| Compound | Space group | Method | Result |
|---|---|---|---|
| Ta2Pt3Se8 | Pbam | r²SCAN | electric field gradient V_zz at Ta -15.2 ×10²¹ V/m²; quadrupole asymmetry parameter for tantalum 0.69; absolute value of eQV_zz/h at the tantalum nucleus 1167 MHz; highest ν_NQR(Ta) 238 MHz |
| cubic Pt3Li2B | P4_332 | r²SCAN | electric field gradient V_zz at Li -0.10 ×10²¹ V/m²; quadrupole asymmetry parameter for lithium 0.00; absolute value of eQV_zz/h at the lithium nucleus 0.096 MHz; highest ν_NQR(Li) 0.048 MHz; electric field gradient V_zz at B -0.76 ×10²¹ V/m²; quadrupole asymmetry parameter for boron 0.00 |
| orthorhombic Al3Pt3Pd2 | Immm | r²SCAN | electric field gradient V_zz at Pd -4.94 ×10²¹ V/m²; quadrupole asymmetry parameter for palladium 0.71; absolute value of eQV_zz/h at the palladium nucleus 78.8 MHz; highest ν_NQR(Pd) 21.9 MHz |
| tetragonal Ga3ZnAg4Ba2 | P-4m2 | r²SCAN | electric field gradient V_zz at Ba 2.45 ×10²¹ V/m²; quadrupole asymmetry parameter for barium 0.51; absolute value of eQV_zz/h at the barium nucleus 14.0 MHz; highest ν_NQR(Ba) 7.30 MHz; electric field gradient V_zz at Zn 4.70 ×10²¹ V/m²; quadrupole asymmetry parameter for zinc 0.00 |